First-principles data

When a Hf atom (in Cl2HHfO; bonded to O and 2 Cl, and to 3 O of the surface) of the adsorbed product of the step O-HfCl3* + H2O → O-HfCl2(OH)* + HCl (earlier: HfCl4 binds at O-H and loses Cl as HCl) on hydroxylated monoclinic HfO2(-111), with 2.3 terminal OH and 2.3 bridging OH per nm² (coverage 0.76 per nm²) is calculated with r²SCAN ΔSCF on r²SCAN+rVV10 geometries (remark: its lab check passed, but had no case like this; its calibration, in a metal, may not carry over; the product may have lower forms; less sure for a transition metal in a compound), the core-level Hf 4f7/2 binding energy (from the vacuum level of the adsorbate-free surface, calibrated to one measured line) is 21.86 eV.